First-principles data

When Ta2NbC2N (Cm) is calculated with optB88-vdW (remark: doubtful: it includes the strain energy of another functional's geometry), the E_form is -0.66 eV/atom.